Crystal & Symmetry & Case & Theory & Remark & Result \\
\hline
MnNaO$_{5}$P & P-1 & under +3% shear between [001] and [010] & DFT-r2SCAN & - & max. atomic spin moment m$_{s}$ 2.602 μ_B; strain energy per atom 0.985 meV/atom; τ$_{shear}$ 1.063 GPa \\
Cd$_{5}$MgSe$_{2}$Te$_{4}$ & P3m1 & - & PET-OMat-S (machine-learned potential) & - & average volume per atom 33.8 Å³/atom \\
CaZn intermetallic & Cmcm & under +1.2% shear between [100] and [010] & DFT-PBEsol & - & calculated E$_{g}$ 0.00 eV \\
Ti3Sn & Pm-3m & +2.25% shear strain between [110] and [001] & HISS & - & calculated E$_{g}$ 0.00 eV \\
cadmium zirconium fluoride (CdZrF$_{6}$) & R-3 & - & DFT-PBEsol & - & calculated E$_{g}$ 5.98 eV \\
C$_{4}$H$_{8}$N$_{3}$O$_{4}$P & P1 & at a pressure of 3 GPa & rVV10 & doubtful & effective mass of electrons 2.22 m_0 \\
MoRu$_{6}$ intermetallic & C2/m & - & DFT-r2SCAN & - & average volume per atom 13.9 Å³/atom \\
Y$_{2}$PdMn$_{3}$Ga$_{4}$ intermetallic & P-4m2 & - & optB88-vdW+SOC & - & near-Fermi-level density of states (DOS, window half-width ≈ 0.2 eV) 0.801 states/eV per atom; max. atomic spin moment m$_{s}$ 3.291 μ_B; maximum absolute local orbital moment 0.018 μ_B \\
RbLi2BrCl2 & Immm & +0.8% uniaxial strain along [010] & HSE06+BSE & - & binding energy E$_{b}$ of the lowest-energy direct exciton 0.885 eV; photon energy of the first optically allowed exciton resonance 5.208 eV; n$_{BSE}$(589 nm) 1.827 \\
Al$_{4}$As$_{3}$Ga$_{2}$Sb$_{3}$ & P3m1 & - & GAM & - & Θ$_{D}$ (elastic) 308.2 K \\
O$_{8}$P$_{2}$RbV & C2/m & - & r²SCAN0 & - & calculated E$_{g}$ 3.28 eV \\
Ru$_{2}$Ir$_{9}$Co intermetallic & P4/mmm & -1% (100) biaxial strain & DFT-r2SCAN & - & calculated E$_{g}$ 0.00 eV \\